Computed values

crystal & symmetry & method & remark & result \\
\hline
In4CN2O & I-42m & PBEsol on HSE06 bands + spin-orbit coupling & - & one-third of the trace of the electron mobility tensor at 300 K 4460 cm² V⁻¹ s⁻¹; 300 K electron mobility parallel to the basal plane 4721 cm² V⁻¹ s⁻¹; electron mobility parallel to c at 300 K 3937 cm² V⁻¹ s⁻¹; μ$_h$ (300 K, directional average) 28.43 cm² V⁻¹ s⁻¹; 300 K ab-plane hole mobility μ$_h$ 26.57 cm² V⁻¹ s⁻¹; out-of-plane (c-axis) hole mobility at 300 K 32.15 cm² V⁻¹ s⁻¹ \\
MgZrP$_2$ & R-3m & PET-OMAD-S (machine-learned potential) & - & volume 18.6 Å³ per atom \\
Zn$_3$Be$_3$Se$_5$Te & P3m1 & GGA-PBEsol & without LO-TO splitting & highest optical phonon frequency at Γ 548 cm^-1 \\
MgPtGa$_3$ & I4mm & r²SCAN & - & enthalpy of formation -0.43 eV/atom \\